Simulation summary

CuAlTe2 (I-42d), (110) surface, 4.3 Å film by PBEsol+D3 → valence band maximum below the vacuum level 5.48 eV
antimony arsenide (SbAs) (R3m), (11-20) surface, 6.1 Å film by GGA-PBE → valence band maximum below the vacuum level 4.61 eV
Janus PtSSe, isolated sheet, 1 layer by rev-vdW-DF2 (remark: doubtful) → valence band maximum below the vacuum level 6.21 eV
SnGeSe₂ (P2₁/m), isolated sheet, 1 layer by HSE06@PBE (remark: doubtful) → valence band maximum below the vacuum level 4.57 eV
GaAlN2 (P3m1), (11-20) surface, 4.7 Å film by GGA-PBEsol → valence band maximum below the vacuum level 5.52 eV
chalcopyrite AISe, (110) surface, 6.6 Å film by LAK → valence band maximum below the vacuum level 5.93 eV
sodium aluminum dioxide (NaAlO₂) (Pna2₁), (010) surface, 7.1 Å film by SCAN → valence band maximum below the vacuum level 5.99 eV
MgCd₄Se₅ (R3m), (11-20) surface, 4.4 Å film by r²SCAN+D3(BJ) → valence band maximum below the vacuum level 6.14 eV